First-principles data

crystal; space group; case; method; DOS within ~0.2 eV of EF [states/eV per atom]
Ba2Bi; #139; -; WC; 0.511
Ag4SnSe5; #87; (001) surface plane, 10.9 Å thick; hybrid DFT (HSE06); 0.351